Relaxed structures from a DFT study of the reaction SnH4(g) → SnH3* + H* (dissociative adsorption; SnH3 goes to the Sn atom and H to the Ge atom) at the two atoms of one dimer (bare Ge and bare Sn) on clean Ge(001)-2×1

They can include metastable forms and reference structures, such as a clean host or a free molecule. Learned potentials proposed many of the starting structures, and made any amorphous part.

A slab (Ge111H36Sn2), relaxed in r2SCAN+rVV10 with the first 64 atoms held:
149
Lattice="16.001 0 0 0 16.001 0 0 0 25" pbc="T T F"
H 2 0.829 6
H 6 0.829 6
H 10.001 0.829 6
H 14.001 0.829 6
H 2 3.171 6
H 6 3.171 6
H 10.001 3.171 6
H 14.001 3.171 6
H 2 4.829 6
H 6 4.829 6
H 10.001 4.829 6
H 14.001 4.829 6
H 2 7.171 6
H 6 7.171 6
H 10.001 7.171 6
H 14.001 7.171 6
H 2 8.83 6
H 6 8.83 6
H 10.001 8.83 6
H 14.001 8.83 6
H 2 11.172 6
H 6 11.172 6
H 10.001 11.172 6
H 14.001 11.172 6
H 2 12.83 6
H 6 12.83 6
H 10.001 12.83 6
H 14.001 12.83 6
H 2 15.172 6
H 6 15.172 6
H 10.001 15.172 6
H 14.001 15.172 6
Ge 2 2 7
Ge 6 2 7
Ge 10.001 2 7
Ge 14.001 2 7
Ge 2 6 7
Ge 6 6 7
Ge 10.001 6 7
Ge 14.001 6 7
Ge 2 10.001 7
Ge 6 10.001 7
Ge 10.001 10.001 7
Ge 14.001 10.001 7
Ge 2 14.001 7
Ge 6 14.001 7
Ge 10.001 14.001 7
Ge 14.001 14.001 7
Ge 0 2 8.414
Ge 4 2 8.414
Ge 8.001 2 8.414
Ge 12.001 2 8.414
Ge 0 6 8.414
Ge 4 6 8.414
Ge 8.001 6 8.414
Ge 12.001 6 8.414
Ge 0 10.001 8.414
Ge 4 10.001 8.414
Ge 8.001 10.001 8.414
Ge 12.001 10.001 8.414
Ge 0 14.001 8.414
Ge 4 14.001 8.414
Ge 8.001 14.001 8.414
Ge 12.001 14.001 8.414
Ge 4.065 0 9.824
Ge 7.989 0 9.825
Ge 12.065 0 9.823
Ge 15.989 0 9.824
Ge 4.015 3.999 9.823
Ge 7.947 4.001 9.829
Ge 12.014 3.997 9.823
Ge 15.941 3.998 9.82
Ge 4.061 8.001 9.823
Ge 7.987 8.001 9.823
Ge 12.058 8.001 9.823
Ge 15.981 8.001 9.826
Ge 4.013 12.002 9.823
Ge 7.945 12 9.83
Ge 12.009 12.001 9.826
Ge 15.938 12.003 9.82
Ge 2.034 0.002 11.144
Ge 1.97 3.999 11.143
Ge 2.028 8.002 11.14
Ge 10.028 8 11.145
Ge 1.967 12.004 11.142
Ge 10.034 15.999 11.146
Ge 9.979 4.005 11.157
Ge 9.974 11.984 11.166
Ge 6.032 0.001 11.331
Ge 14.033 0 11.328
Ge 5.971 3.999 11.325
Ge 13.974 3.994 11.319
Ge 6.027 8.001 11.326
Ge 14.023 8.001 11.331
Ge 5.97 12.005 11.326
Ge 13.97 12.007 11.32
Ge 2 2.001 12.536
Ge 10.001 1.996 12.542
Ge 1.997 6.001 12.528
Ge 10.001 6.009 12.536
Ge 1.993 10.003 12.529
Ge 1.998 14.003 12.532
Ge 10.001 13.999 12.539
Ge 9.989 9.98 12.557
Ge 6 2.003 12.791
Ge 14 1.998 12.787
Ge 5.997 5.998 12.784
Ge 13.992 5.987 12.776
Ge 5.993 10.006 12.782
Ge 13.986 10.014 12.778
Ge 5.999 14.002 12.792
Ge 13.997 14.003 12.79
Ge 11.92 1.845 14.137
Ge 3.914 1.875 14.131
Ge 0.085 2.129 14.128
Ge 8.084 2.127 14.137
Ge 0.078 5.865 14.114
Ge 8.099 5.879 14.085
Ge 3.909 6.13 14.12
Ge 11.92 6.089 14.123
Ge 3.907 9.882 14.12
Ge 11.916 9.912 14.136
Ge 0.072 10.14 14.115
Ge 8.078 10.13 14.111
Ge 0.085 13.874 14.125
Ge 8.086 13.877 14.133
Ge 3.911 14.135 14.128
Ge 11.915 14.153 14.138
Ge 0.985 0.001 14.917
Ge 8.989 0.002 14.931
Ge 3.011 4.004 14.916
Ge 11.012 3.968 14.878
Ge 0.954 8.004 14.895
Ge 3.007 12.008 14.914
Ge 11.001 12.033 14.888
Ge 8.822 8.001 15.096
Ge 3.376 0.003 15.742
Ge 0.62 4.005 15.735
Ge 8.634 4.02 15.708
Ge 3.341 8.007 15.713
Ge 0.617 12.002 15.735
Ge 8.62 11.993 15.727
Ge 11.382 0 15.757
Sn 11.44 7.994 16.013
H 8.007 8.055 16.72
H 5.955 6.133 16.809
Sn 6.816 7.225 17.781
H 5.893 8.525 18.375
H 7.781 6.481 18.968

A slab (Ge111H36Sn2), relaxed in r2SCAN+rVV10 with the first 64 atoms held:
149
Lattice="16.001 0 0 0 16.001 0 0 0 25" pbc="T T F"
H 2 0.829 6
H 6 0.829 6
H 10.001 0.829 6
H 14.001 0.829 6
H 2 3.171 6
H 6 3.171 6
H 10.001 3.171 6
H 14.001 3.171 6
H 2 4.829 6
H 6 4.829 6
H 10.001 4.829 6
H 14.001 4.829 6
H 2 7.171 6
H 6 7.171 6
H 10.001 7.171 6
H 14.001 7.171 6
H 2 8.83 6
H 6 8.83 6
H 10.001 8.83 6
H 14.001 8.83 6
H 2 11.172 6
H 6 11.172 6
H 10.001 11.172 6
H 14.001 11.172 6
H 2 12.83 6
H 6 12.83 6
H 10.001 12.83 6
H 14.001 12.83 6
H 2 15.172 6
H 6 15.172 6
H 10.001 15.172 6
H 14.001 15.172 6
Ge 2 2 7
Ge 6 2 7
Ge 10.001 2 7
Ge 14.001 2 7
Ge 2 6 7
Ge 6 6 7
Ge 10.001 6 7
Ge 14.001 6 7
Ge 2 10.001 7
Ge 6 10.001 7
Ge 10.001 10.001 7
Ge 14.001 10.001 7
Ge 2 14.001 7
Ge 6 14.001 7
Ge 10.001 14.001 7
Ge 14.001 14.001 7
Ge 0 2 8.414
Ge 4 2 8.414
Ge 8.001 2 8.414
Ge 12.001 2 8.414
Ge 0 6 8.414
Ge 4 6 8.414
Ge 8.001 6 8.414
Ge 12.001 6 8.414
Ge 0 10.001 8.414
Ge 4 10.001 8.414
Ge 8.001 10.001 8.414
Ge 12.001 10.001 8.414
Ge 0 14.001 8.414
Ge 4 14.001 8.414
Ge 8.001 14.001 8.414
Ge 12.001 14.001 8.414
Ge 4.066 0 9.823
Ge 7.99 0 9.828
Ge 12.067 0 9.824
Ge 15.991 0 9.824
Ge 4.016 4 9.825
Ge 7.939 3.999 9.825
Ge 12.009 3.998 9.823
Ge 15.946 3.997 9.818
Ge 4.064 8 9.826
Ge 7.978 8.001 9.823
Ge 12.048 8 9.823
Ge 15.988 8.001 9.826
Ge 4.017 12.001 9.825
Ge 7.94 12.003 9.825
Ge 12.009 12.003 9.823
Ge 15.946 12.004 9.818
Ge 2.035 0.001 11.145
Ge 1.971 4.001 11.146
Ge 2.032 8.001 11.147
Ge 10.018 8.001 11.146
Ge 1.971 11.999 11.145
Ge 10.039 0 11.151
Ge 9.969 4.01 11.151
Ge 9.97 11.989 11.151
Ge 6.031 0 11.332
Ge 14.034 0 11.328
Ge 5.971 4.005 11.332
Ge 13.977 3.987 11.309
Ge 6.027 8 11.34
Ge 14.019 8.001 11.318
Ge 5.971 11.996 11.332
Ge 13.977 12.015 11.309
Ge 2 2.001 12.535
Ge 9.996 2.005 12.541
Ge 1.997 6 12.536
Ge 9.952 6.007 12.526
Ge 1.997 10.001 12.539
Ge 9.952 9.994 12.529
Ge 2 14 12.532
Ge 9.996 13.995 12.538
Ge 5.995 2.002 12.79
Ge 14.004 1.999 12.788
Ge 6.009 5.996 12.804
Ge 14.024 5.985 12.757
Ge 6.009 10.005 12.803
Ge 14.023 10.016 12.756
Ge 5.995 14 12.791
Ge 14.004 14.003 12.79
Ge 11.917 5.967 14.037
Ge 11.917 10.036 14.04
Ge 11.923 1.834 14.135
Ge 3.911 1.874 14.132
Ge 0.087 2.129 14.13
Ge 8.078 2.127 14.135
Ge 0.085 5.867 14.129
Ge 8.104 5.904 14.132
Ge 3.911 6.133 14.13
Ge 3.913 9.868 14.13
Ge 0.083 10.133 14.129
Ge 8.103 10.096 14.133
Ge 0.088 13.87 14.128
Ge 8.08 13.873 14.133
Ge 3.909 14.129 14.131
Ge 11.921 14.168 14.133
Ge 0.986 -0.001 14.915
Ge 8.984 0 14.92
Ge 10.964 3.916 14.912
Ge 3.009 4.005 14.916
Ge 0.963 8 14.929
Ge 3.009 11.997 14.916
Ge 10.963 12.087 14.913
Ge 8.529 8 15.352
Sn 11.202 8.001 15.552
Ge 3.375 0 15.743
Ge 0.616 3.999 15.746
Ge 8.587 4.011 15.737
Ge 3.364 8.001 15.747
Ge 0.616 12.001 15.745
Ge 8.586 11.991 15.738
Ge 11.377 0 15.754
H 7.933 7.999 16.772
H 14.502 7.996 17.088
Sn 12.914 7.979 17.758
H 12.746 6.564 18.704
H 12.734 9.358 18.753
